DFT results

Crystal	Space group	Functional	Result
KGdTeSe	R3m	r²SCAN+rVV10	sizes of spin moments (with spin-orbit coupling, Gd) 6.97 μB
TiV6Mn2	C2/m	r2SCAN meta-GGA	elastic constant (C46) -3.8 GPa
Cs3OsO5	Cmcm	r2SCAN meta-GGA	nearest neighbours (Os–O) 1.78 Å; nearest neighbours (Cs–O) 2.95 Å
CaFeIrC2	Cm	r2SCAN meta-GGA	largest spin moment within a sphere 1.09 μB
CsTlCeCl6	P-31c	r²SCAN+rVV10	field gradient Vzz (Cs) 4.47 ×10²¹ V/m²; field gradient's asymmetry (Cs) 0.00; quadrupole coupling size (Cs) 0.370 MHz; highest NQR line (Cs) 0.079 MHz; field gradient Vzz (Tl) 5.00 ×10²¹ V/m²; field gradient's asymmetry (Tl) 0.00
GdCd2	P6/mmm	r2SCAN meta-GGA	states at the Fermi level 0.61 per eV per atom
CaFe12B6	R-3m	r2SCAN meta-GGA	states at the Fermi level 0.51 per eV per atom
Rb3CeU2Se6	C2/m	HSE06 hybrid DFT	calculated least direct gap 1.04 eV